Relaxed structures from a DFT study of Se on Si's site at the 90° Shockley partial in Si (Fd-3m)

They can include metastable forms and reference structures, such as a clean host or a free molecule. Learned potentials proposed many of the starting structures, and made any amorphous part.

The defect in the dipole's cell (SeSi575), relaxed in r2SCAN:
576
Lattice="18.8433 -18.9121 -0.0004 21.0148 18.9121 -0.0003 0 0 15.3992" pbc="T T T"
Si 16.46 -12.99 0.04
Si 23.086 -12.989 0.045
Si 18.674 -12.202 0.036
Si 25.257 -12.153 0.04
Si 11.93 -9.855 0.026
Si 7.475 -6.66 0.048
Si 9.705 -5.791 0.044
Si 30.749 3.359 0.036
Si 30.724 5.779 0.028
Si 32.953 6.657 0.037
Si 26.256 9.052 0.002
Si 28.495 9.851 0.029
Si 15.169 12.175 0.025
Si 21.755 12.211 0.033
Si 17.344 13.004 0.031
Si 23.971 12.997 0.044
Si 21.011 -16.151 0.094
Si 16.561 -15.35 0.076
Si 9.695 -3.374 0.066
Si 31.821 -2.836 0.051
Si 5.07 -2.749 0.103
Si 31.386 -0.538 0.093
Si 35.366 2.755 0.08
Si 8.647 2.9 0.129
Si 4.343 3.57 0.099
Si 17.25 15.356 0.071
Si 23.874 15.357 0.083
Si 19.426 16.164 0.083
Si 37.964 -0.389 0.166
Si 2.488 0.403 0.18
Si 35.71 0.399 0.202
Si 4.743 -0.393 0.254
Si 9.091 0.621 0.53
Si 11.359 0.631 1.427
Se 28.894 -0.575 1.73
Si 15.736 -0.395 1.698
Si 26.376 -3.594 1.84
Si 13.145 -3.475 1.826
Si 19.886 -3.544 1.84
Si 28.598 -2.967 1.834
Si 15.444 -2.741 1.825
Si 22.119 -2.737 1.838
Si 22.36 -0.384 1.791
Si 17.996 0.396 1.767
Si 24.604 0.414 1.755
Si 18.279 2.745 1.824
Si 24.949 2.753 1.847
Si 11.775 2.913 1.787
Si 13.989 3.6 1.807
Si 20.515 3.551 1.84
Si 14.052 5.94 1.847
Si 15.291 -9.844 1.925
Si 21.944 -9.845 1.922
Si 28.52 -9.792 1.872
Si 17.522 -9.058 1.918
Si 24.139 -9.039 1.915
Si 30.738 -6.781 1.869
Si 17.552 -6.695 1.879
Si 24.15 -6.696 1.882
Si 32.91 -5.959 1.947
Si 13.082 -5.856 1.879
Si 19.784 -5.903 1.876
Si 26.359 -5.934 1.865
Si 27.251 3.485 1.85
Si 20.627 5.91 1.874
Si 27.335 5.864 1.894
Si 29.599 6.614 1.947
Si 16.258 6.707 1.868
Si 22.861 6.7 1.885
Si 9.686 6.803 1.865
Si 16.281 9.051 1.904
Si 22.898 9.063 1.919
Si 11.903 9.814 1.871
Si 25.13 9.844 1.931
Si 18.477 9.856 1.915
Si 17.699 -16.143 2.009
Si 19.895 -15.35 2.011
Si 13.088 -13.027 1.967
Si 19.788 -12.994 1.967
Si 15.315 -12.215 1.958
Si 21.984 -12.199 1.963
Si 10.813 -9.032 1.953
Si 10.825 -6.625 1.957
Si 6.32 -5.89 1.978
Si 32.852 -3.624 1.986
Si 6.247 -3.516 2.015
Si 34.988 -2.753 1.999
Si 8.467 -2.65 2.027
Si 31.955 2.636 1.986
Si 5.441 2.769 2.034
Si 34.176 3.512 1.992
Si 7.568 3.663 2.041
Si 7.508 5.995 1.971
Si 29.61 9.023 1.952
Si 18.442 12.21 1.951
Si 25.108 12.215 1.963
Si 20.641 13.003 1.962
Si 20.538 15.359 2.002
Si 22.735 16.151 2.015
Si 1.419 -0.401 2.099
Si 34.555 -0.416 2.106
Si 39.027 0.41 2.086
Si 32.235 0.273 2.15
Si 5.81 0.422 2.202
Si 8.089 -0.311 2.389
Si 12.372 -0.303 3.422
Si 14.664 0.408 3.599
Si 12.023 -2.646 3.742
Si 19.058 -0.4 3.706
Si 25.561 -0.416 3.7
Si 27.773 0.332 3.684
Si 21.305 0.412 3.725
Si 14.994 2.752 3.725
Si 10.774 3.762 3.737
Si 18.632 -9.847 3.848
Si 25.223 -9.824 3.845
Si 14.164 -9.055 3.846
Si 20.846 -9.055 3.842
Si 27.42 -9.049 3.801
Si 14.192 -6.673 3.809
Si 20.869 -6.698 3.807
Si 27.418 -6.729 3.792
Si 29.636 -6.05 3.779
Si 16.446 -5.905 3.8
Si 23.081 -5.899 3.804
Si 29.652 -3.738 3.782
Si 16.542 -3.541 3.758
Si 23.163 -3.546 3.774
Si 18.802 -2.753 3.763
Si 25.378 -2.765 3.773
Si 28.359 2.655 3.769
Si 21.594 2.761 3.767
Si 17.216 3.541 3.752
Si 23.854 3.553 3.776
Si 17.322 5.897 3.789
Si 23.965 5.914 3.809
Si 10.78 6.068 3.777
Si 12.998 6.745 3.777
Si 19.537 6.7 3.802
Si 26.221 6.676 3.821
Si 13.002 9.066 3.797
Si 19.571 9.059 3.835
Si 15.197 9.845 3.829
Si 21.786 9.85 3.848
Si 21.011 -16.153 3.943
Si 16.551 -15.355 3.923
Si 16.453 -12.995 3.888
Si 23.084 -12.992 3.894
Si 18.668 -12.207 3.885
Si 25.256 -12.157 3.89
Si 11.924 -9.86 3.876
Si 7.476 -6.661 3.897
Si 9.705 -5.791 3.894
Si 9.696 -3.374 3.916
Si 31.779 -2.863 3.933
Si 35.352 2.751 3.927
Si 30.723 3.348 3.889
Si 4.343 3.568 3.948
Si 30.708 5.774 3.884
Si 32.943 6.649 3.888
Si 26.254 9.056 3.853
Si 28.496 9.851 3.877
Si 15.164 12.181 3.865
Si 21.755 12.21 3.882
Si 17.34 13.008 3.878
Si 23.971 12.995 3.893
Si 17.241 15.36 3.92
Si 23.875 15.356 3.932
Si 19.419 16.163 3.929
Si 5.071 -2.75 3.952
Si 37.922 -0.394 3.995
Si 2.491 0.402 4.027
Si 35.644 0.389 4.021
Si 8.649 2.9 3.978
Si 4.746 -0.393 4.102
Si 31.292 -0.581 4.246
Si 9.095 0.621 4.379
Si 29.057 -0.624 5.339
Si 11.361 0.632 5.276
Si 15.734 -0.394 5.553
Si 17.993 0.396 5.626
Si 11.775 2.914 5.637
Si 28.52 -9.794 5.723
Si 30.736 -6.777 5.717
Si 17.551 -6.695 5.731
Si 24.156 -6.697 5.732
Si 13.082 -5.856 5.729
Si 19.783 -5.904 5.729
Si 26.362 -5.93 5.714
Si 26.419 -3.594 5.691
Si 13.145 -3.475 5.676
Si 19.883 -3.545 5.696
Si 28.632 -2.903 5.678
Si 15.443 -2.741 5.677
Si 22.114 -2.739 5.699
Si 22.351 -0.386 5.661
Si 24.588 0.418 5.651
Si 18.278 2.745 5.677
Si 24.948 2.757 5.701
Si 27.253 3.482 5.71
Si 13.989 3.601 5.658
Si 20.513 3.552 5.696
Si 14.052 5.94 5.698
Si 20.627 5.91 5.725
Si 27.332 5.863 5.743
Si 16.257 6.708 5.716
Si 22.861 6.701 5.739
Si 9.687 6.802 5.715
Si 16.28 9.053 5.75
Si 11.902 9.817 5.718
Si 13.089 -13.022 5.818
Si 19.786 -12.995 5.816
Si 15.317 -12.213 5.807
Si 21.983 -12.2 5.813
Si 15.291 -9.843 5.776
Si 21.944 -9.846 5.772
Si 17.522 -9.058 5.768
Si 10.813 -9.031 5.803
Si 24.139 -9.04 5.766
Si 10.825 -6.625 5.807
Si 32.915 -5.971 5.797
Si 6.321 -5.89 5.827
Si 34.179 3.518 5.843
Si 7.509 5.995 5.821
Si 29.595 6.619 5.801
Si 29.609 9.026 5.803
Si 22.898 9.063 5.769
Si 25.131 9.844 5.783
Si 18.477 9.856 5.763
Si 18.441 12.211 5.797
Si 25.109 12.215 5.813
Si 20.64 13.003 5.809
Si 20.538 15.36 5.847
Si 17.696 -16.145 5.853
Si 19.893 -15.351 5.857
Si 32.853 -3.638 5.852
Si 6.249 -3.517 5.863
Si 34.988 -2.757 5.855
Si 8.468 -2.65 5.876
Si 1.41 -0.402 5.935
Si 39.011 0.406 5.912
Si 31.954 2.653 5.85
Si 5.443 2.769 5.882
Si 7.569 3.663 5.89
Si 22.736 16.15 5.861
Si 34.607 -0.411 5.99
Si 5.817 0.422 6.048
Si 32.314 0.308 6.137
Si 8.093 -0.311 6.237
Si 12.369 -0.303 7.274
Si 28.049 0.312 7.347
Si 25.749 -0.396 7.499
Si 14.661 0.409 7.452
Si 27.424 -6.728 7.641
Si 29.643 -6.05 7.637
Si 29.653 -3.748 7.615
Si 16.544 -3.54 7.61
Si 23.196 -3.531 7.621
Si 18.803 -2.751 7.618
Si 25.417 -2.738 7.607
Si 12.022 -2.646 7.593
Si 19.061 -0.399 7.565
Si 21.31 0.412 7.592
Si 28.4 2.656 7.614
Si 14.992 2.753 7.577
Si 21.598 2.762 7.621
Si 17.215 3.542 7.603
Si 23.86 3.552 7.634
Si 10.773 3.762 7.588
Si 17.321 5.898 7.638
Si 10.779 6.068 7.629
Si 12.996 6.749 7.627
Si 12.999 9.071 7.647
Si 16.458 -12.989 7.737
Si 23.085 -12.991 7.743
Si 18.673 -12.202 7.734
Si 25.257 -12.156 7.739
Si 11.929 -9.852 7.727
Si 18.638 -9.842 7.697
Si 25.225 -9.823 7.695
Si 14.168 -9.05 7.697
Si 20.852 -9.049 7.692
Si 27.421 -9.047 7.652
Si 7.475 -6.66 7.747
Si 14.194 -6.669 7.659
Si 20.881 -6.69 7.657
Si 16.448 -5.903 7.651
Si 23.095 -5.887 7.653
Si 9.705 -5.79 7.744
Si 30.734 3.379 7.748
Si 30.72 5.793 7.737
Si 23.967 5.913 7.662
Si 19.536 6.701 7.653
Si 26.224 6.671 7.676
Si 32.951 6.662 7.739
Si 19.571 9.059 7.684
Si 26.256 9.052 7.705
Si 15.199 9.84 7.678
Si 21.786 9.85 7.697
Si 28.495 9.852 7.729
Si 15.17 12.173 7.716
Si 21.756 12.21 7.729
Si 17.344 13.003 7.727
Si 23.972 12.995 7.742
Si 21.013 -16.152 7.789
Si 16.56 -15.349 7.771
Si 9.695 -3.374 7.766
Si 31.784 -2.885 7.798
Si 5.072 -2.75 7.799
Si 37.958 -0.392 7.846
Si 35.363 2.758 7.777
Si 8.647 2.9 7.829
Si 4.344 3.569 7.795
Si 17.249 15.355 7.77
Si 23.877 15.355 7.779
Si 19.426 16.161 7.777
Si 4.749 -0.393 7.943
Si 2.496 0.404 7.861
Si 35.701 0.402 7.883
Si 31.339 -0.606 8.164
Si 9.09 0.621 8.23
Si 11.356 0.632 9.127
Si 29.105 -0.604 9.207
Si 15.733 -0.394 9.404
Si 26.443 -3.575 9.533
Si 13.144 -3.474 9.527
Si 19.899 -3.539 9.543
Si 28.66 -2.886 9.515
Si 15.442 -2.74 9.527
Si 22.136 -2.733 9.543
Si 22.427 -0.385 9.493
Si 17.992 0.398 9.479
Si 24.702 0.401 9.462
Si 18.279 2.747 9.527
Si 24.979 2.748 9.545
Si 11.774 2.914 9.488
Si 13.986 3.604 9.509
Si 20.515 3.553 9.546
Si 14.049 5.944 9.549
Si 15.296 -9.837 9.625
Si 21.95 -9.84 9.621
Si 28.521 -9.791 9.575
Si 17.527 -9.053 9.618
Si 24.145 -9.032 9.615
Si 30.739 -6.775 9.575
Si 17.558 -6.69 9.58
Si 24.167 -6.688 9.58
Si 32.924 -5.981 9.648
Si 13.082 -5.854 9.579
Si 19.791 -5.898 9.577
Si 26.372 -5.914 9.561
Si 27.283 3.471 9.555
Si 20.627 5.912 9.576
Si 27.344 5.853 9.594
Si 16.257 6.706 9.566
Si 22.862 6.701 9.59
Si 9.686 6.804 9.566
Si 16.281 9.049 9.599
Si 22.898 9.064 9.62
Si 11.903 9.82 9.574
Si 25.132 9.841 9.634
Si 18.478 9.854 9.612
Si 18.445 12.207 9.646
Si 17.707 -16.139 9.701
Si 19.901 -15.346 9.706
Si 13.099 -13.015 9.667
Si 19.792 -12.99 9.665
Si 15.325 -12.207 9.658
Si 21.988 -12.195 9.662
Si 10.815 -9.027 9.653
Si 10.826 -6.622 9.657
Si 6.319 -5.889 9.677
Si 32.874 -3.653 9.703
Si 6.246 -3.516 9.714
Si 35.004 -2.758 9.704
Si 8.466 -2.65 9.726
Si 39.06 0.416 9.75
Si 31.974 2.659 9.698
Si 5.44 2.769 9.732
Si 34.193 3.527 9.693
Si 7.567 3.663 9.741
Si 7.508 5.996 9.671
Si 29.601 6.626 9.654
Si 29.611 9.03 9.654
Si 25.108 12.214 9.665
Si 20.644 13.001 9.658
Si 20.545 15.356 9.694
Si 22.741 16.15 9.708
Si 1.439 -0.399 9.777
Si 34.667 -0.406 9.836
Si 5.806 0.421 9.899
Si 32.393 0.322 9.996
Si 8.086 -0.311 10.087
Si 12.366 -0.303 11.123
Si 28.13 0.285 11.285
Si 14.657 0.409 11.3
Si 12.02 -2.646 11.443
Si 19.083 -0.398 11.403
Si 25.803 -0.391 11.367
Si 21.344 0.408 11.418
Si 14.991 2.753 11.425
Si 10.772 3.762 11.438
Si 18.643 -9.837 11.547
Si 25.229 -9.817 11.544
Si 14.171 -9.047 11.546
Si 20.857 -9.043 11.541
Si 27.424 -9.037 11.502
Si 14.197 -6.667 11.508
Si 20.887 -6.685 11.506
Si 27.431 -6.715 11.49
Si 29.647 -6.024 11.49
Si 16.451 -5.9 11.499
Si 23.102 -5.88 11.5
Si 29.668 -3.716 11.467
Si 16.548 -3.538 11.457
Si 23.211 -3.524 11.468
Si 18.809 -2.749 11.461
Si 25.436 -2.729 11.453
Si 28.418 2.643 11.47
Si 21.608 2.759 11.465
Si 17.213 3.544 11.453
Si 23.872 3.544 11.472
Si 17.32 5.901 11.489
Si 23.972 5.907 11.508
Si 10.778 6.068 11.479
Si 19.535 6.702 11.502
Si 26.231 6.662 11.524
Si 12.995 6.752 11.48
Si 12.999 9.075 11.503
Si 19.57 9.06 11.535
Si 15.202 9.834 11.529
Si 21.786 9.852 11.548
Si 21.011 -16.15 11.641
Si 16.573 -15.341 11.621
Si 16.467 -12.982 11.587
Si 23.086 -12.989 11.594
Si 18.68 -12.196 11.584
Si 25.258 -12.152 11.59
Si 11.932 -9.849 11.576
Si 7.474 -6.659 11.598
Si 9.704 -5.79 11.594
Si 9.693 -3.373 11.616
Si 31.813 -2.878 11.638
Si 35.382 2.766 11.623
Si 30.749 3.381 11.595
Si 4.343 3.57 11.647
Si 30.728 5.794 11.584
Si 32.957 6.665 11.589
Si 26.258 9.046 11.556
Si 28.495 9.853 11.579
Si 15.176 12.164 11.567
Si 21.755 12.212 11.582
Si 17.35 12.997 11.576
Si 23.971 12.997 11.593
Si 17.262 15.347 11.616
Si 23.875 15.357 11.631
Si 19.437 16.16 11.624
Si 5.07 -2.749 11.651
Si 38.017 -0.388 11.676
Si 2.488 0.404 11.724
Si 35.795 0.421 11.696
Si 8.646 2.9 11.679
Si 4.743 -0.392 11.801
Si 31.431 -0.587 11.983
Si 9.088 0.621 12.08
Si 11.355 0.631 12.977
Si 29.224 -0.585 13.197
Si 15.736 -0.394 13.246
Si 22.422 -0.386 13.341
Si 17.997 0.397 13.314
Si 24.692 0.4 13.3
Si 11.773 2.913 13.337
Si 28.521 -9.788 13.423
Si 30.734 -6.756 13.431
Si 17.559 -6.688 13.429
Si 24.17 -6.683 13.43
Si 13.082 -5.855 13.428
Si 19.791 -5.897 13.425
Si 26.376 -5.905 13.411
Si 26.455 -3.563 13.383
Si 13.145 -3.474 13.375
Si 19.897 -3.539 13.389
Si 28.672 -2.858 13.377
Si 15.444 -2.74 13.374
Si 22.133 -2.734 13.385
Si 18.28 2.746 13.373
Si 24.975 2.745 13.394
Si 27.281 3.455 13.402
Si 13.987 3.601 13.358
Si 20.517 3.552 13.388
Si 27.346 5.844 13.448
Si 14.051 5.94 13.397
Si 20.628 5.911 13.423
Si 16.257 6.708 13.419
Si 22.862 6.699 13.434
Si 9.686 6.806 13.415
Si 11.9 9.834 13.428
Si 13.109 -13.007 13.516
Si 19.791 -12.991 13.516
Si 15.332 -12.201 13.507
Si 21.988 -12.194 13.513
Si 15.3 -9.833 13.475
Si 21.951 -9.839 13.471
Si 10.814 -9.029 13.503
Si 17.53 -9.05 13.467
Si 24.146 -9.028 13.464
Si 10.825 -6.624 13.507
Si 32.929 -5.985 13.495
Si 6.319 -5.889 13.528
Si 32.883 -3.664 13.544
Si 35.013 -2.763 13.542
Si 32.003 2.666 13.53
Si 34.208 3.539 13.54
Si 7.509 5.997 13.521
Si 29.602 6.621 13.501
Si 29.61 9.027 13.503
Si 16.281 9.052 13.454
Si 22.898 9.062 13.468
Si 25.131 9.843 13.481
Si 18.478 9.855 13.465
Si 18.444 12.209 13.501
Si 25.107 12.215 13.513
Si 20.641 13.004 13.512
Si 17.702 -16.141 13.557
Si 19.898 -15.347 13.559
Si 6.246 -3.516 13.565
Si 8.465 -2.65 13.577
Si 1.421 -0.398 13.645
Si 34.782 -0.401 13.625
Si 39.031 0.411 13.629
Si 5.44 2.77 13.583
Si 7.568 3.665 13.591
Si 20.541 15.36 13.55
Si 22.738 16.152 13.563
Si 32.58 0.362 13.729
Si 5.808 0.422 13.752
Si 8.086 -0.311 13.939
Si 12.37 -0.303 14.971
Si 27.998 0.324 15.061
Si 14.663 0.408 15.146
Si 19.068 -0.399 15.246
Si 25.714 -0.399 15.245
Si 27.426 -6.715 15.338
Si 16.448 -5.903 15.348
Si 23.093 -5.887 15.349
Si 29.684 -3.693 15.31
Si 16.545 -3.539 15.305
Si 23.188 -3.532 15.316
Si 18.805 -2.751 15.308
Si 25.408 -2.742 15.294
Si 12.022 -2.646 15.292
Si 21.319 0.41 15.255
Si 28.407 2.658 15.347
Si 14.994 2.752 15.273
Si 21.6 2.76 15.311
Si 17.216 3.541 15.3
Si 23.862 3.547 15.317
Si 10.772 3.762 15.287
Si 17.322 5.898 15.338
Si 10.779 6.068 15.327
Si 12.997 6.748 15.326
Si 13.001 9.069 15.346
Si 18.638 -9.842 15.397
Si 25.227 -9.818 15.394
Si 14.168 -9.051 15.395
Si 20.852 -9.048 15.391
Si 27.424 -9.038 15.351
Si 14.195 -6.669 15.358
Si 20.879 -6.691 15.355
Si 29.638 -6.013 15.356
Si 23.968 5.909 15.356
Si 19.537 6.701 15.351
Si 26.225 6.669 15.368
Si 19.571 9.059 15.386
Si 15.199 9.841 15.384
Si 21.786 9.851 15.397
